{"formula": "TaNb2VO10", "sg": "Pm", "xc": "r2SCAN", "shortest distance from Ta to its first shell of neighbours [Å]": 1.904, "longest distance from Ta to its first shell of neighbours [Å]": 2.149}